DFT results

- orthorhombic In2Ga7Sn (space group Cmmm, orthorhombic): r²SCAN bare intraband plasma frequency ħω_p 7.06 eV, minimum Drude plasma frequency over polarization directions 5.92 eV, lowest plasmon energy ħω_pl 12.76 eV, −Re(ε)/Im(ε) at a wavelength of 633 nm 1.3, solar absorptance αs (opaque) 16 %, luminous transmittance of a 10 nm thick film 11 %